Hf3Na2Cl8 in No. 160 / revTPSS / hole mass (harmonic mean over directions): 1.762 m_e
ordered Zr0.5Ti0.5Te2 in No. 164 / optB88-vdW / calculated band gap: 0.00 eV
CoIrSi2 in No. 4, uniaxial strain ε = -1.2% along [001] / DFT-PBEsol / longest distance from Ir to its first shell of neighbours: 2.881 Å / mean transverse strain: 0.453 %
Ti5Pt5Ge3Si2 in R3m, +1.2% biaxial strain in the (0001) plane / DFT-PBEsol / calculated band gap: 0.78 eV